hydroxylated m-HfO2(-111) slab with 2.3 singly coordinated and 2.3 bridge-bonded OH groups per nm² of surface, C atom (bonded to O and 3 C; one of 4 alike) of intact adsorbed Hf(OtBu)4, adsorbed at a surface density of 0.57 × 10¹⁴ per cm² | r²SCAN ΔSCF on r²SCAN+rVV10 geometries (remark: not checked against measurements) | core-level C 1s binding-energy shift (relative to C bonded to O and 3 C in gaseous Hf(OtBu)4): -0.34 eV | initial-state part of the C 1s shift (relative to C bonded to O and 3 C in gaseous Hf(OtBu)4): 0.76 eV | final-state (screening) part of the C 1s shift (relative to C bonded to O and 3 C in gaseous Hf(OtBu)4): -1.10 eV
bare, unpassivated (0001) surface of the α polymorph of Al2O3, C atom (bonded to H and C, and to O of the surface) of intact adsorbed C2H2, adsorbed at a surface density of 0.73 × 10¹⁴ per cm² | r²SCAN ΔSCF on r²SCAN+rVV10 geometries (remark: not checked against measurements) | C 1s CLS vs. gaseous C2H2 (C site bonded to H and C): -0.75 eV | initial-state contribution to the C 1s core-level shift relative to C bonded to H and C in gaseous C2H2: 1.02 eV | final-state contribution to the C 1s core-level shift vs. gas-phase C2H2 C bonded to H and C: -1.77 eV